ωB97M-V//r2SCAN+rVV10 gives an inhibitor layer of octylphosphonic acid (bound by OctPO3H2 → OctPO3H2*) on a-Al2O3 slab with 7.2 surface OH per nm² (1.11 nm² supercell) (remark: r2SCAN+rVV10 missed its lab check on layers' densities and losses; one patch of a glass that a learned potential made; some protons have moved; the slab has a lower form) a reaction energy per added molecule (from 0 to 0.9 per nm²) of -2.70 eV, a reaction energy per added molecule (from 0.9 to 1.8 per nm²) of -2.51 eV, a reaction energy per added molecule (from 1.8 to 2.7 per nm²) of -2.02 eV, a reaction energy per added molecule (from 2.7 to 3.6 per nm²) of -2.47 eV, a reaction energy per added molecule (from 3.6 to 4.5 per nm²) of -2.04 eV and a reaction energy per added molecule (from 4.5 to 5.4 per nm²) of -0.95 eV.
rev-vdW-DF2 predicts that an ordered monolayer of the carboxylic acid C12H24O2 (R-COOH → RCOO* + ½ H2, R = undecyl) on clean copper (111) surface (remark: not checked against measurements; a small difference, which magnifies errors) has a reaction energy per added molecule (on going from 3.64 to 4.55 per nm², negative if favourable) of -1.6 eV and a reaction energy per added molecule (on going from 4.55 to 5.21 per nm², negative if favourable) of -1.4 eV.
rev-vdW-DF2 gives an ordered monolayer of the phosphonic acid C2H7O3P (R-PO(OH)2 → RPO3H* + H*, R = ethyl, H* on a surface anion) on (001) face of bare monoclinic HfO2 (remark: not checked against measurements; a small difference, which magnifies errors; at one density or more, protons moved, so the layer isn't quite the equation's product; at one density or more, includes a rearrangement of the surface) a reaction energy per added molecule (on going from 2.53 to 3.79 per nm², negative if favourable) of -2.7 eV.